1. Sc3Zr (P63/mmc), (0001) surface, 10.1 Å film: r²SCAN mean density of states in a window of roughly ±0.2 eV centred on EF 1.958 states/eV per atom
2. ScRhCoIn (F-43m), (110) surface, 8.8 Å film: MVS mean density of states in a window of roughly ±0.2 eV centred on EF 0.676 states/eV per atom
3. Sn2Pd4YMg (R-3m, rhombohedral), (10-10) surface, film 4.0 angstroms in thickness: optPBE-vdW mean density of states in a window of roughly ±0.2 eV centred on EF 0.606 states/eV per atom
4. Au4Pd3 (Immm, orthorhombic), (010) surface, film 7.9 angstroms in thickness: optB88-vdW mean density of states in a window of roughly ±0.2 eV centred on EF 0.750 states/eV per atom